DFT results

DFT (PBEsol) predicts that YRu2GeAs in I4mm, no. 107 has a density of states within about 0.2 eV of the Fermi level of 0.362 states/eV per atom, a shear modulus (Hill average) of 76.89 GPa, a Young's modulus (Hill average) of 198.1 GPa, an elastic constant C11 of 261.3 GPa, an elastic constant C12 of 117.3 GPa and an elastic constant C13 of 100.2 GPa. DFT-LDA gives LaZr2Ir2 in I4/mmm a density of states within about 0.2 eV of the Fermi level of 0.757 states/eV per atom. WC gives BaAu in P6_3/mmc, no. 194 a density of states within about 0.2 eV of the Fermi level of 0.632 states/eV per atom and a mean Fermi velocity of 4.890 10⁵ m/s. DFT (PBEsol) predicts that Ti2NbMoN2 in Imm2, no. 44 has a density of states within about 0.2 eV of the Fermi level of 0.863 states/eV per atom, a shear modulus (Hill average) of 72.80 GPa, a Young's modulus (Hill average) of 194.0 GPa, a Drude plasma energy (mean over directions) of 2.967 eV, a resistivity times mean free path, ρλ (mean over directions) of 12.85 10⁻¹⁶ Ω m² and a Poisson's ratio (Hill average) of 0.333.